First-principles data

trigonal Mg2Ga2Te5 (P-3m1, No. 164) (start: HSE06) was studied in GW (G0W0 from HSE06), where its calculated band gap equals 1.10 eV.
tetragonal La5Ag3 (P4/mmm, No. 123) was studied in r²SCAN, where its formation enthalpy equals -0.20 eV/atom.
trigonal Fe7Ni2 (P-3m1, No. 164) was studied in r²SCAN, where its formation enthalpy equals -0.04 eV/atom.
hexagonal Mn2V3O8 (P63, No. 173) (double counting: following, bands: pbesol, kelvin: 600) was studied in PBEsol+DMFT at 600 K, paramagnetic, where its DMFT band gap in the paramagnetic phase equals 0.0 eV, its largest dynamically screened local magnetic moment along a single axis in the paramagnetic phase (DMFT) equals 4.79 μ_B and its largest unscreened (instantaneous) local moment along one axis within DMFT equals 4.81 μ_B.
Within HSE, rhombohedral TiSn(BO3)2 (R-3, No. 148) is found to have a calculated minimum direct band gap of 3.23 eV and a calculated E_g (with SOC) of 3.16 eV.
Within r²SCAN, hexagonal Zr3Al3C5 (P63/mmc, No. 194) is found to have a magnetization M of 0.00 μB/atom.
Within r2SCAN+U, monoclinic TiV2O4 (C2/m, No. 12) is found to have a largest site-resolved magnetic moment of 1.87 μ_B, a volume magnetization μ_0M of 0.00 T, a spin polarization ratio at the Fermi energy (absolute value) of 0.00 % and an energy change from FM to the most stable non-FM ordering of -128 meV per magnetic atom.
Within HSE, perovskite LaInO3 is found to have a calculated minimum direct band gap of 4.31 eV.
Within r2SCAN+rVV10, K3Au3Sb2 (R-3m) is found to have a shear modulus of 12 GPa and an elastic modulus of 31 GPa.
Within r2SCAN+rVV10, monoclinic TlSeS (C2, No. 5) is found to have a density of 6.15 g/cm³, a decomposition energy (negative if stable) of 59 meV atom⁻¹ and a cohesive energy E_c of 2.88 eV/atom.
Within r²SCAN, monoclinic MgPt2Si2 (P21/m, No. 11) is found to have a magnetization M of 0.00 μB/atom.
Within r²SCAN, tetragonal Ti2MoCu (P4/mmm, No. 123) is found to have a magnetization M of 0.00 μB/atom.
Within the RPA on formation and cohesion (on r2SCAN's orbitals), orthorhombic PN2H (P212121, No. 19) is found to have a cohesive energy in the random-phase approximation of 4.13 eV/atom and a formation energy E_f at the RPA level of -0.32 eV/atom.
Within r2SCAN+U, orthorhombic Ca3Co2O7 (Cmc21, No. 36) is found to have a formation enthalpy of -2.13 eV/atom.
the MgCu2-type SrAl2(111) surface was studied in r²SCAN, where its surface formation energy equals 0.79 J m⁻².
Within r²SCAN, the infinite-layer SrFeO2(102) surface is found to have a surface formation energy of 1.06 J m⁻².